GGA-PBEsol predicts that the band of the Hf-O stretch of O bonded to Hf and Sn (one mode per cell) at the reacting site after the step Sn-O-H* + HfCl4 → Sn-O-HfCl3* + HCl (earlier: SnCl4 binds at O-H and loses Cl as HCl, then H2O replaces the grafted group's Cl with OH, releasing HCl (three times)) on α-cristobalite SiO2(101) with a single-silanol density of 4.9 nm⁻² (1.6 nm² cell) (remark: not checked against measurements; the product may have lower forms; less sure, as it couples to atoms that were held) has an infrared intensity I⊥ (per cell, field perpendicular to the surface plane) of 30 km/mol.